compound & space group & theory & unscreened free-electron (Drude) plasma energy [eV] & position of the lowest plasmon resonance [eV] & −ε$_1$/ε$_2$ at 633 nm & solar absorptance at zero transmittance [%] & daylight transmission at 10 nm thickness [%] & absorptive part ε$_2$ of the interband dielectric function averaged from 800 to 2500 nm \\
\hline
magnesium nickel silicide Mg$_3$Ni$_6$Si$_2$ & Im-3m, #229 & DFT (r2SCAN) & 4.08 & 17.21 & 0.41 & 37 & 27 & 37 \\